Crystal  System  Method  Remark  Result
a-InGaO (In:Ga = 2:1)  O atom (bonded to 3 In; 1.83 Å from the defect) at interstitial H (charge +1; as a hydroxyl; nearest metals In at 2.5 Å, In at 2.5 Å, In at 2.6 Å, In at 2.9 Å and Ga at 3.0 Å)  LAK on r2SCAN geometries  such values missed their lab check; a learned potential made the glass  quadrupole coupling C_Q of ¹⁷O 4.29 MHz
Ga2O3 (amorphous)  O atom (of a hydroxyl; neighbours Ga at 1.98 Å (which has 5 O), Ga at 2.01 Å (5 O); H at 0.970 Å; 0.97 Å from the defect) at interstitial H (charge -1; as a hydroxyl; nearest metals Ga at 2.4 Å, Ga at 2.5 Å, Ga at 2.8 Å, Ga at 3.0 Å and Ga at 3.0 Å)  LAK on r2SCAN geometries  such values missed their lab check; a learned potential made the glass; metals trap two of the electrons; includes a lasting rearrangement of the glass; the sign means little, as η is near 1  quadrupole coupling C_Q of ¹⁷O 6.74 MHz; field-gradient asymmetry η 0.98